DFT results

With PBE force theorem, mean field, we obtain for MnCu3O5 (space group C2221, #20) (transition: Curie) a mean-field TC from force-theorem exchange parameters of 255 K.
Calculations on NiGd3Ge2 (space group Pnma, #62) with r²SCAN yield a theoretical energy band gap of 0.00 eV.
Calculations on PbSiAs2 (space group I-42d) with r²SCAN yield a volume of 25.2 Å³ per atom.
With GGA-PBE, we obtain for InCu2La2 (space group P4/mbm, #127) a density ρ of 7.02 g/cm3, an energy relative to competing phases of -7 meV/atom, a cohesive energy of 3.91 eV/atom and a density of states at the Fermi energy of 0.76 per eV per atom.